Calculated properties

r²SCAN on r²SCAN+rVV10 geometries gives a Cl atom (bonded to In; one of 3 alike) of intact adsorbed InCl3 on hydroxylated α-quartz SiO₂(0001) (9.7 geminal OH/nm²) (adsorbate coverage of 0.70 per nm²) a Cl Bader charge (ground state) of -0.58 e, a Q_Bader of Cl (final state, incl. core-hole charge) of 0.11 e, a change in adsorbate Bader electron population from the ground state to the core-hole state (overestimates electron transfer) of 0.09 and a peak-to-peak variation of the initial-state chlorine 2p3/2 shift among like atoms of 0.22 eV.
r²SCAN gives a Cl_C-Ga_Si pair in 4H-CSi (4H polytype, charge -2, on the C site with 4 Si at 1.88 to 1.90 Å and the Si site with 4 C at 1.88 to 1.89 Å, atom: Cl with 3 Si at 2.13 to 2.60 Å and 1 Ga at 2.30 Å, part of the defect) a net Bader charge on Cl in the ground state of -0.82 e.
r²SCAN on r²SCAN+rVV10 geometries predicts that a Cl atom (in Cl4W; bonded to W, and to Ru of the surface; one of 3 alike) of reacted WCl6 (split into Cl4W (on Ru) and 2 × Cl (on Ru)) on bare Ru(0001) (coverage 0.99 per nm²) (remark: other products may be lower) has a Cl Bader charge (ground state) of -0.50 e, a Q_Bader of Cl (final state, incl. core-hole charge) of -0.02 e, a change in adsorbate Bader electron population from the ground state to the core-hole state (overestimates electron transfer) of 0.77 and a peak-to-peak variation of the initial-state chlorine 2p3/2 shift among like atoms of 0.30 eV.
r²SCAN on r²SCAN+rVV10 geometries gives a Cl atom (in ClMoO2; bonded to Mo) of the adsorbed product of the step C-H* + MoO2Cl2 → C-MoO2Cl* + HCl on monolayer-H-terminated diamond(111) (one H per top C) (adsorbate coverage of 1.14 per nm²) (remark: the product may have lower forms; less sure, as electrons probably drifted into a level that the hole pulls down) a Q_Bader of Cl (final state, incl. core-hole charge) of 0.10 e and a change in adsorbate Bader electron population from the ground state to the core-hole state (overestimates electron transfer) of 0.39.
r²SCAN on r²SCAN+rVV10 geometries gives a Cl atom (no bond to the surface; accepting 3 H bonds from O) of reacted SiH2Cl2 (split into ClH2Si (on O) and Cl (with no bond to the surface)) on AlN(0001) with 0.75 ML OH and 0.25 ML H₂O together capping every top Al atom (adsorbate coverage of 1.00 per nm²) (remark: the slab has an unscreened polarization field; the surface is metastable, as it has a lower form; other products may be lower) a Cl Bader charge (ground state) of -0.73 e, a Q_Bader of Cl (final state, incl. core-hole charge) of 0.05 e and a change in adsorbate Bader electron population from the ground state to the core-hole state (overestimates electron transfer) of 0.21.
r²SCAN on r²SCAN+rVV10 geometries gives a Cl atom (in Cl3Ti; bonded to Ti; one of 3 alike) of the adsorbed product of the step O-H* + TiCl4 → O-TiCl3* + HCl on a-Al₂O₃ functionalized with OH at 7.2 groups/nm² (adsorbate coverage of 0.90 per nm²) (remark: one small patch, and a learned potential made the glass; the surface is metastable, as it has a lower form; the product may have lower forms) a Cl Bader charge (ground state) of -0.59 e, a Q_Bader of Cl (final state, incl. core-hole charge) of 0.09 e, a change in adsorbate Bader electron population from the ground state to the core-hole state (overestimates electron transfer) of 0.14 and a peak-to-peak variation of the initial-state chlorine 2p3/2 shift among like atoms of 0.15 eV.
r²SCAN on r²SCAN+rVV10 geometries predicts that a Cl atom (in Cl2OW; bonded to W) of reacted WOCl4 (split into Cl2OW (on Co and Si), Cl (on Si) and Cl (on Co and Si)) on CoSi₂(111) without adsorbates, its outer trilayer consisting of one Co plane between two Si planes (adsorbate coverage of 0.91 per nm²) (remark: other products may be lower) has a Cl Bader charge (ground state) of -0.52 e, a Q_Bader of Cl (final state, incl. core-hole charge) of 0.03 e and a change in adsorbate Bader electron population from the ground state to the core-hole state (overestimates electron transfer) of 0.81.
r²SCAN on r²SCAN+rVV10 geometries predicts that a Cl atom (bonded to Ge of the surface; accepting an H bond from O) of reacted HfCl4 (split into Cl3HHfO (with OH from the slab, on O) and Cl (on Ge)) on Ge(100)-(2×1), with one OH and one H on each dimer, and every OH on the same side of the row (coverage 0.78 per nm²) (remark: other products may be lower) has a Cl Bader charge (ground state) of -0.55 e, a Q_Bader of Cl (final state, incl. core-hole charge) of 0.07 e and a change in adsorbate Bader electron population from the ground state to the core-hole state (overestimates electron transfer) of 0.31.
r²SCAN on r²SCAN+rVV10 geometries gives a Cl atom (bonded to Al of the surface) of reacted SiHCl3 (split into Cl2HSi (on Al) and Cl (on Al)) on uncovered (111) face of aluminum (adsorbate coverage of 0.91 per nm²) (remark: other products may be lower) a Cl Bader charge (ground state) of -0.82 e, a Q_Bader of Cl (final state, incl. core-hole charge) of -0.10 e and a change in adsorbate Bader electron population from the ground state to the core-hole state (overestimates electron transfer) of 0.37.
r²SCAN on r²SCAN+rVV10 geometries predicts that a Cl atom (bonded to Si, and to Si of the surface; Cl-Si 2.18 Å, Cl-surface Si 2.19 Å; one of 2 alike) of intact adsorbed Si2Cl6 on β-Si₃N₄ (0001) surface without adsorbates (adsorbate coverage of 0.67 per nm²) (remark: the surface is metastable, as it has a lower form; partly dissociated, with a bond stretched by over 18%; at best metastable, as a reacted form is lower) has a Cl Bader charge (ground state) of -0.76 e, a Q_Bader of Cl (final state, incl. core-hole charge) of -0.09 e and a change in adsorbate Bader electron population from the ground state to the core-hole state (overestimates electron transfer) of 0.23.
r²SCAN on r²SCAN+rVV10 geometries gives a Cl atom (in Cl3Si; bonded to Si; one of 2 alike) of reacted SiCl4 (split into Cl3Si (on Cu and O) and Cl (on Cu)) on bare (111) face of Cu₂O (adsorbate coverage of 0.81 per nm²) (remark: another termination may be more stable; the surface is metastable, as it has a lower form; includes a rearrangement of the slab; other products may be lower) a Cl Bader charge (ground state) of -0.72 e.
r²SCAN on r²SCAN+rVV10 geometries predicts that a Cl atom (in Cl4Ta; bonded to Ta, and to Ga of the surface; Cl-Ta 2.71 Å, Cl-surface Ga 2.26 Å) of reacted TaCl5 (split into Cl4Ta (on Ga and O) and Cl (on Ga)) on β-Ga₂O₃ (010) surface without adsorbates (adsorbate coverage of 0.73 per nm²) (remark: the surface is metastable, as it has a lower form; other products may be lower) has a Cl Bader charge (ground state) of -0.59 e, a Q_Bader of Cl (final state, incl. core-hole charge) of 0.07 e and a change in adsorbate Bader electron population from the ground state to the core-hole state (overestimates electron transfer) of 0.31.